{"formula": "amorphous SiO2 with a methylated surface, used as a model of SiOCH, having 2.8 Si-CH3 and 1.4 OH per square nanometer", "case": "bis(cyclopentadienyl)dimethylhafnium adsorbed, surface cell area 1.45 nm²", "xc": "transition-state theory on optB88-vdW//r2SCAN+rVV10", "remark": "not checked against measurements; one patch of a glass that a learned potential made; the slab may have a lower form", "Arrhenius parameter Ea of molecular desorption at 250 °C [eV]": 0.81, "decadic logarithm of the molecular desorption rate constant in s⁻¹ at 150 °C": 8.3, "decadic logarithm of the molecular desorption rate constant in s⁻¹ at 250 °C": 10.1, "decadic logarithm of the molecular desorption rate constant in s⁻¹ at 350 °C": 11.4, "decadic logarithm of the molecular desorption rate constant in s⁻¹ at 450 °C": 12.3}
{"formula": "HfO2/SiO2 on (001) Si0.5Ge0.5 coherently strained to silicon", "case": "Si atom (bonded to 1 Si at 2.36 Å and 3 Ge at 2.38 to 2.39 Å; 7.4 Å into the Si0.5Ge0.5 from the Si0.5Ge0.5/SiO2 interface at the channel's lower face) in a stack", "xc": "PBEsol ΔSCF on HSE06 geometries", "remark": "atoms' shifts narrowly missed their lab check; one small model of the interface; the alloy is an ordered stand-in; the frozen core made Si's shifts 12% too large in test molecules", "Si 2p core-electron binding energy shift (ΔCEBE), with the Si0.5Ge0.5 interior average set to zero [eV]": 0.01, "Si 2p core-level shift in the initial-state approximation, referenced to the mean line inside the Si0.5Ge0.5 [eV]": 0.01, "final-state part of the Si 2p CLS (vs. Si0.5Ge0.5 interior mean) [eV]": 0.00}
{"formula": "substitutional In on the Ta site in amorphous Ru50Ta50", "case": "site-averaged", "xc": "r2SCAN", "remark": "a learned potential made the glass", "net atomic charge of In from Bader analysis [e]": 0.20, "Bader atomic volume of In [Å3]": 16.6, "on-site magnetic moment of In [μB]": 0.0, "separation of the indium atom from its closest neighbor [Å]": 2.73}
{"formula": "gas-phase dissociative ionization e⁻ + Ni(dmap) → Ni⁺ + dmap + 2 e⁻", "case": "dmap: 1-dimethylamino-2-propoxo", "xc": "ωB97M-V//ωB97X-D3(BJ)", "remark": "not checked against measurements; the double hybrid and the other functionals disagree", "0 K thermochemical threshold energy [eV]": 11.25}